DFT results

When gaseous BeF2 is calculated with PBE0-D3(BJ), the Be-F bond length (central atom to ligand) is 1.378 Å, the IAO atomic charge at the Be centre is 1.74 e and the q$_{Bader}$(Be), central atom is 1.76 e. When the reaction O-H* + MoCl5 → O-MoCl4* + HCl at a full inhibitor layer of hexafluoroacetylacetone (enol) (bound by Hhfac + OH* → C5HO2F6* + H2O; 2.7 per nm²) on amorphous Al$_2$O$_3$ surface with an OH density of 7.2 nm⁻² (lateral cell area: 1.11 nm²) is calculated with r2SCAN+rVV10 (remark: one patch of a glass that a learned potential made; the slab has a lower form), the transition-state H–Cl distance (reacting atoms) is 1.47 Å, the transition-state Mo–O distance (reacting atoms) is 1.94 Å, the transition-state O–H distance (reacting atoms) is 1.29 Å and the transition-state Mo–Cl distance (reacting atoms) is 2.60 Å. We ran scalar-relativistic r2SCAN on an isolated pair of neutral K and Tl atoms (lowest electronic state found, positive if the Tl end is positive) and found that its electric dipole moment at an internuclear distance of 2.2 Å is -7.03 D, its electric dipole moment at an internuclear distance of 2.4 Å is -7.27 D, its electric dipole moment at an internuclear distance of 2.6 Å is -7.65 D, its electric dipole moment at an internuclear distance of 2.8 Å is -4.51 D and its electric dipole moment at an internuclear distance of 3 Å is -5.16 D. When hcp-Ru STGB (10$\bar{1}$2)[1$\bar{2}$10] with S solute (one solute per 0.69 nm² of boundary area) is calculated with RPBE (remark: only its sign in r2SCAN was checked against measurements), the Rice-Wang change in work of separation per solute atom, solute at its most stable site on either fracture surface (negative if embrittling) is -3.16 eV. We ran scalar-relativistic ωB97M-V on an isolated neutral Ar–Hf atom pair (lowest electronic state found, relative to the separated-atom limit) (remark: not checked against measurements; lacks spin-orbit coupling, which matters here) and found that its energy relative to the separated atoms at R = 2.8 Å is 0.307 eV, its energy relative to the separated atoms at R = 3 Å is 0.197 eV, its energy relative to the separated atoms at R = 3.25 Å is 0.112 eV and its energy relative to the separated atoms at R = 3.5 Å is 0.046 eV. When Ti on Hf's site next to a vacancy of O in monoclinic HfO2 (P21/c) (charge -1, spin 1/2, on the O site with 3 Hf at a mean 2.08 Å, about C1 symmetry, nucleus: Hf with 6 O at 2.03 to 2.27 Å, 3.31 Å from the atom with the most spin) is calculated with r2SCAN on HSE06 geometries (remark: hardly checked against measurements for such a metal; the isotropic part lacks core polarization), the isotropic component of the ¹⁷⁷Hf hyperfine tensor is -41.0 MHz and the axial part (A∥ − A$_{iso}$)/2 of the ¹⁷⁷Hf hyperfine tensor is -1.79 MHz. We ran ωB97M-V/SMD//B3LYP-D4 on the third intermediate in the aqueous cleavage of the Si-N bond of Si(NHSiH3)(NH2)2-NHSiH3 (a cluster model of silicon nitride) by acid hydrolysis with H3O⁺ (3 further explicit waters, etchant at 1 mol/L, associative path; at this point: adduct) and found that its Wiberg bond index of the Si–N bond to the leaving group is 0.67, its partial charge on the central Si from IAO population analysis is 1.72 e, its IAO atomic charge on the departing N atom is -1.13 e and its Wiberg bond index of the newly formed Si–O bond is 0.56. We ran LAK on r2SCAN geometries on an O atom (bonded to 2 Ga and 1 Zn; 3.67 Å from the defect) at interstitial H (charge -1; as a hydroxyl; nearest metals Zn at 2.3 Å, Ga at 2.3 Å, Ga at 2.5 Å, Ga at 2.6 Å and Zn at 2.9 Å) in InGaZnO$_4$ with an amorphous structure (remark: such values missed their lab check; a learned potential made the glass; it may ionize in a larger cell; metals trap two of the electrons, and in HSE06 such forms are almost never as stable as charge +1) and found that its ¹⁷O quadrupolar coupling constant C_Q is 5.10 MHz. When the reaction Ta(NMe2)5 → Ta(NMe2)4* + NMe2* (Ta(NMe2)5 = pentakis(dimethylamido)tantalum) on bare Cu(111) surface (lateral cell area: 0.88 nm²) is calculated with RPBE//r2SCAN+rVV10 (remark: not checked against measurements), the E(adsorbed products) − E(separated reactants) is 2.30 eV. When PtZr$_6$Sb$_2$ (P$\bar{6}$2m, No. 189) (geometry optimized at the r²SCAN level) is calculated with HSE06 + Boltzmann transport with a constant mean free path (remark: the same calculation in r2SCAN missed its lab check; so anisotropic that a polycrystal's value can lie far from the mean), the 295 K Hall concentration (unsigned, from the mean Hall coefficient) is 0.416 ×10²² cm⁻³. When SiCl$_4$ adsorbate on a clean MgO(100) substrate (molecularly adsorbed at 0.71 per nm²) is calculated with RPA@PBEsol//r2SCAN+rVV10 (remark: not checked against measurements; a bond of the surface opens), the adsorption energy, negative when adsorption is favourable is -1.16 eV. We ran scalar-relativistic r2SCAN on an isolated neutral Ge–Cs atom pair (lowest electronic state obtained, classical binary collision, repulsive part of the potential only, cesium on germanium at rest, incident energy in the lab frame) (remark: not checked against measurements) and found that its nuclear stopping cross section at 283 eV is 663 eV Å², its nuclear stopping cross section at 849 eV is 1210 eV Å², its nuclear stopping cross section at 2830 eV is 2220 eV Å² and its nuclear stopping cross section at 8490 eV is 3480 eV Å².